CoNiBe2 (space group P4/mmm)
functional: phonons alone in r2SCAN, at 300 K
electron λ_mfp (300 K, r2SCAN, any SOC correction applied): 19.6 nm
resistivity due to electron-phonon scattering at room temperature: 4.95 micro-ohm cm

Hf2AlC MAX phase (space group P63/mmc)
functional: the Boltzmann equation for a metal (on r2SCAN's electron-phonon coupling, with PBEsol's spin-orbit correction)
electron λ_mfp (300 K, r2SCAN, any SOC correction applied): 11.0 nm
phonon-limited electrical resistivity at room temperature (r2SCAN, including any spin-orbit correction): 16.48 micro-ohm cm
r2SCAN resistivity of a square wire of width 8 nm at room temperature, including any spin-orbit correction: 22.1 micro-ohm cm
electron mean free time in the Drude model at room temperature: 16.7 fs
ratio of worst-direction to best-direction resistivity in r2SCAN, after any SOC correction: 4.36
phonon-limited resistivity at room temperature along the most conductive direction (r2SCAN, with any spin-orbit correction): 12.25 micro-ohm cm

TaW3 (space group Immm)
functional: the Boltzmann equation for a metal (on r2SCAN's electron-phonon coupling, with PBEsol's spin-orbit correction)
electron λ_mfp (300 K, r2SCAN, any SOC correction applied): 25.6 nm
phonon-limited electrical resistivity at room temperature (r2SCAN, including any spin-orbit correction): 5.02 micro-ohm cm
r2SCAN resistivity of a square wire of width 8 nm at room temperature, including any spin-orbit correction: 19.7 micro-ohm cm
Drude relaxation time at room temperature (r2SCAN, with any spin-orbit correction): 25.8 fs
ratio of worst-direction to best-direction resistivity in r2SCAN, after any SOC correction: 1.10
phonon-limited resistivity at room temperature along the most conductive direction (r2SCAN, with any spin-orbit correction): 4.83 micro-ohm cm

Ca2MgN (space group R-3m)
functional: phonons alone in r2SCAN, at 300 K
electron λ_mfp (300 K, r2SCAN, any SOC correction applied): 9.6 nm
phonon-limited electrical resistivity at room temperature (r2SCAN, including any spin-orbit correction): 19.46 micro-ohm cm

Ti5Be2B8 (space group Cmmm)
functional: phonons alone in r2SCAN, at 300 K
electron λ_mfp (300 K, r2SCAN, any SOC correction applied): 13.6 nm
resistivity due to electron-phonon scattering at room temperature: 16.41 micro-ohm cm

Y2Pt6Ge (space group C2/m)
functional: the Boltzmann equation for a metal (on r2SCAN's electron-phonon coupling, with PBEsol's spin-orbit correction)
electron λ_mfp (300 K, r2SCAN, any SOC correction applied): 7.9 nm
resistivity due to electron-phonon scattering at room temperature: 31.40 micro-ohm cm
r2SCAN resistivity of a square wire of width 8 nm at room temperature, including any spin-orbit correction: 53.6 micro-ohm cm
Drude relaxation time at room temperature (r2SCAN, with any spin-orbit correction): 15.1 fs
ratio of worst-direction to best-direction resistivity in r2SCAN, after any SOC correction: 1.44
phonon-limited resistivity at room temperature along the most conductive direction (r2SCAN, with any spin-orbit correction): 25.82 micro-ohm cm

Na2AgSb2 (space group C2/m)
functional: the Boltzmann equation for a metal (on r2SCAN's electron-phonon coupling, with PBEsol's spin-orbit correction)
electron λ_mfp (300 K, r2SCAN, any SOC correction applied): 7.1 nm
phonon-limited electrical resistivity at room temperature (r2SCAN, including any spin-orbit correction): 46.60 micro-ohm cm
r2SCAN resistivity of a square wire of width 8 nm at room temperature, including any spin-orbit correction: 51.8 micro-ohm cm
Drude relaxation time at room temperature (r2SCAN, with any spin-orbit correction): 12.5 fs
maximum-to-minimum directional resistivity ratio: 3.09
minimum eigenvalue of the electron-phonon resistivity tensor ρe-ph at room temperature: 31.43 micro-ohm cm

Y₂Zr₂N₃ (space group No. 12)
functional: phonons alone in r2SCAN, at 300 K
electron λ_mfp (300 K, r2SCAN, any SOC correction applied): 5.7 nm
phonon-limited electrical resistivity at room temperature (r2SCAN, including any spin-orbit correction): 52.63 micro-ohm cm

ScMgAl₂ (space group No. 156)
functional: phonons alone in r2SCAN, at 300 K
electron λ_mfp (300 K, r2SCAN, any SOC correction applied): 5.3 nm
phonon-limited electrical resistivity at room temperature (r2SCAN, including any spin-orbit correction): 38.33 micro-ohm cm

CaGaC3 (space group P63/mmc)
functional: phonons alone in r2SCAN, at 300 K
electron λ_mfp (300 K, r2SCAN, any SOC correction applied): 20.6 nm
resistivity due to electron-phonon scattering at room temperature: 11.90 micro-ohm cm

V3GeC (space group Cmcm)
functional: phonons alone in r2SCAN, at 300 K
electron λ_mfp (300 K, r2SCAN, any SOC correction applied): 3.1 nm
phonon-limited electrical resistivity at room temperature (r2SCAN, including any spin-orbit correction): 51.54 micro-ohm cm

La₂GaGe₂ (space group No. 12)
functional: phonons alone in r2SCAN, at 300 K
electron λ_mfp (300 K, r2SCAN, any SOC correction applied): 7.6 nm
phonon-limited electrical resistivity at room temperature (r2SCAN, including any spin-orbit correction): 84.65 micro-ohm cm

NiCuAl₃ (space group No. 156)
functional: phonons alone in r2SCAN, at 300 K
electron λ_mfp (300 K, r2SCAN, any SOC correction applied): 31.3 nm
phonon-limited electrical resistivity at room temperature (r2SCAN, including any spin-orbit correction): 4.98 micro-ohm cm

Ti2TlC (space group R-3m)
functional: the Boltzmann equation for a metal (on r2SCAN's electron-phonon coupling, with PBEsol's spin-orbit correction)
electron λ_mfp (300 K, r2SCAN, any SOC correction applied): 12.0 nm
resistivity due to electron-phonon scattering at room temperature: 15.36 micro-ohm cm
r2SCAN resistivity of a square wire of width 8 nm at room temperature, including any spin-orbit correction: 22.3 micro-ohm cm
Drude relaxation time at room temperature (r2SCAN, with any spin-orbit correction): 22.4 fs
ratio of worst-direction to best-direction resistivity in r2SCAN, after any SOC correction: 3.45
phonon-limited resistivity at room temperature along the most conductive direction (r2SCAN, with any spin-orbit correction): 11.72 micro-ohm cm

Ni₃Be₂Zn (space group No. 123)
functional: phonons alone in r2SCAN, at 300 K
electron λ_mfp (300 K, r2SCAN, any SOC correction applied): 24.8 nm
phonon-limited electrical resistivity at room temperature (r2SCAN, including any spin-orbit correction): 5.47 micro-ohm cm

ZrTi4C5 (space group R-3m)
functional: phonons alone in r2SCAN, at 300 K
electron λ_mfp (300 K, r2SCAN, any SOC correction applied): 18.7 nm
resistivity due to electron-phonon scattering at room temperature: 17.49 micro-ohm cm

YB₂C₂ (space group No. 140)
functional: phonons alone in r2SCAN, at 300 K
electron λ_mfp (300 K, r2SCAN, any SOC correction applied): 9.2 nm
resistivity due to electron-phonon scattering at room temperature: 17.88 micro-ohm cm

Ca7YPd8 (space group Pmm2)
functional: phonons alone in r2SCAN, at 300 K
electron λ_mfp (300 K, r2SCAN, any SOC correction applied): 35.2 nm
phonon-limited electrical resistivity at room temperature (r2SCAN, including any spin-orbit correction): 9.23 micro-ohm cm

Na₄Pd₂O (space group No. 139)
functional: phonons alone in r2SCAN, at 300 K
electron λ_mfp (300 K, r2SCAN, any SOC correction applied): 23.2 nm
phonon-limited electrical resistivity at room temperature (r2SCAN, including any spin-orbit correction): 9.40 micro-ohm cm

Sc₂TiB₄N (space group No. 160)
functional: phonons alone in r2SCAN, at 300 K
electron λ_mfp (300 K, r2SCAN, any SOC correction applied): 13.5 nm
resistivity due to electron-phonon scattering at room temperature: 15.12 micro-ohm cm

Ti₂SiN (space group No. 194)
functional: phonons alone in r2SCAN, at 300 K
electron λ_mfp (300 K, r2SCAN, any SOC correction applied): 10.4 nm
phonon-limited electrical resistivity at room temperature (r2SCAN, including any spin-orbit correction): 13.00 micro-ohm cm

Y₂Cu₂Ge₃ (space group No. 63)
functional: phonons alone in r2SCAN, at 300 K
electron λ_mfp (300 K, r2SCAN, any SOC correction applied): 9.8 nm
phonon-limited electrical resistivity at room temperature (r2SCAN, including any spin-orbit correction): 36.18 micro-ohm cm

Mg₇In₄ (space group No. 187)
functional: phonons alone in r2SCAN, at 300 K
electron λ_mfp (300 K, r2SCAN, any SOC correction applied): 11.0 nm
phonon-limited electrical resistivity at room temperature (r2SCAN, including any spin-orbit correction): 16.69 micro-ohm cm

Sr₇Bi₃O₂ (space group No. 139)
functional: the Boltzmann equation for a metal (on r2SCAN's electron-phonon coupling, with PBEsol's spin-orbit correction)
electron λ_mfp (300 K, r2SCAN, any SOC correction applied): 6.6 nm
phonon-limited electrical resistivity at room temperature (r2SCAN, including any spin-orbit correction): 107.18 micro-ohm cm
r2SCAN resistivity of a square wire of width 8 nm at room temperature, including any spin-orbit correction: 133.6 micro-ohm cm
Drude relaxation time at room temperature (r2SCAN, with any spin-orbit correction): 13.1 fs
maximum-to-minimum directional resistivity ratio: 2.63
minimum eigenvalue of the electron-phonon resistivity tensor ρe-ph at room temperature: 85.02 micro-ohm cm